DFT results

[DFT-HSE06] SnZnAg2Te4 [I-4], (001) surface plane, top layer a half-occupied layer of AgZn, then 2 Te, from the bulk band edges: VBM depth below vacuum = 5.25 eV
[DFT-r2SCAN] h-yttrium indium oxide, (21-30) surface plane, top layer In0.5O (out of YInO3), then a half-occupied layer of O, YIn0.5O (out of YInO), a half-occupied layer of O and YInO3, from the bulk band edges: VBM depth below vacuum = 5.92 eV
[DFT-HSE06] linnaeite (tricobalt tetrasulfide), (111) surface plane, top layer a half-occupied layer of Co, then S, from the bulk band edges: VBM depth below vacuum = 6.81 eV
[DFT-HSE06] ordered In0.125Ga0.875N [Cm], (001) surface plane, top layer InGaN2, then Ga2N2, from the bulk band edges: VBM depth below vacuum = 5.72 eV